Computed values

formula & space group & experiment & method & E$_{f}$ [eV per atom] \\
\hline
lithium zinc silicide (Li$_{2}$ZnSi) & No. 194 & - & r2SCAN meta-GGA & -0.22 \\
cesium hydride (CsH) & No. 63 & CsH (NaCl type, Fm-3m): formation enthalpy -0.259 eV/atom (298 K) & r2SCAN meta-GGA & -0.23 \\
CsHF$_{2}$ & No. 31 & CsHF2 (I4/mcm): formation enthalpy -2.394 eV/atom (single crystal, 298 K) & r2SCAN meta-GGA & -2.39 \\
neptunium chloride (NpCl$_{4}$) & No. 141 & formation enthalpy -992 kJ/mol (tetragonal, 298 K) & r²SCAN+rVV10 & -2.18 \\